Calculations on a neutral vacancy on the As sublattice (next to 2 Al and 2 Ga) in AlGa₃PAs₃ [Pc] (32-atom supercell, referenced to the pure elements) with TM (remark: doubtful: it includes the strain energy of another functional's geometry) yield a formation energy of 2.6 eV.
Calculations on CdZn₂BeSeTe₃ [Cm] with r²SCAN yield a formation energy of -0.6 eV/atom.
Calculations on a neutral Tl interstitial in TlMnAlF6 [P312] (27-atom cell) with HSE yield a calculated widest gap near the Fermi level of 4.381 eV, a calculated gap between filled and empty levels of 0.000 eV, a net spin moment of the cell of 16 μB and a largest spin moment on one atom of 4.644 μB.
With GGA-PBEsol, we obtain for the (100) face of AlSc₆N₇ [C2/m] (9.8 Å slab) an electron affinity of 2.9 eV.
Calculations on Mo₂VO₈ [P3̄m1] with r2SCAN+rVV10 yield a formation energy of -2.2 eV/atom.
Calculations on NiTiMg [P4/nmm] with r²SCAN yield a lattice constant a of 3.006 Å and a lattice constant c of 10.37 Å.
Calculations on the (010) face of HgCd₂S₃ [Cmc2₁] (3.6 Å slab) with vdW-DF2 (remark: doubtful: it includes the strain energy of another functional's geometry) yield a surface energy of 0.3 J/m2.
With MN12-SX, we obtain for Ag substituting for Cu in stannite-type CZGS (on 1 of 8 sublattice sites) a calculated widest gap near the Fermi level of 1.418 eV and a calculated gap between filled and empty levels of 1.418 eV. In the lab, undoped Cu2ZnGeS4 (stannite, I-42m) shows a band gap of 2.25 eV (300 K, direct).
With TASK, we obtain for the (110) face of CoMnNbHf [F4̄3m] (4.3 Å slab) a magnetic moment of 0.7 μB/atom.
Calculations on a neutral Si-on-Ge antisite (site 6 of 7) in Ge7Si [Pm] (32-atom cell) with HSEsol yield a calculated widest gap near the Fermi level of 0.511 eV and a calculated gap between filled and empty levels of 0.511 eV.
Calculations on a neutral vacancy on the Rb sublattice (site 1 of 2) in LaRb₃Cl₆ [R3̄] (30-atom host supercell) with HSE yield a calculated widest gap near the Fermi level of 6.276 eV, a calculated gap between filled and empty levels of 0.146 eV, a net spin moment of the cell of 1 μB and a largest spin moment on one atom of 0.120 μB.
With r²SCAN, we obtain for Ru substituting for Fe (site 5 of 5) in Co₇Fe₅ [P3m1] (dopant: Ru, 20%) a density of states within about 0.4 eV of the Fermi level of 0.928 states/eV per atom, a spin polarisation near the Fermi level of -58.05 %, a net spin moment of the cell of 22.29 μB and a largest spin moment on one atom of 2.736 μB.
Calculations on the (010) face of InCuAg₄ [Amm2] (7.4 Å slab) with GGA-PBEsol yield a calculated band gap of 0.0 eV.
With r²SCAN, we obtain for the (110) face of BiPd₄Pt₄ [I4/mmm] (12.0 Å slab) a density of states within about 0.2 eV of the Fermi level of 1.016 states/eV per atom.
With HSE, we obtain for Pb₂SrTe₂Se [C2] a calculated band gap of 1.7 eV.
Calculations on Si substituting for O (6-fold site) in tetragonal perovskite SRO [I4/mcm] (on 1 of 24 sublattice sites) with r²SCAN yield a lattice constant a of 5.537 Å, a lattice constant c of 8.194 Å, a mean distance from the doped site to its 2 nearest neighbours of 2.054 Å and a change in volume per atom of 3.538 %.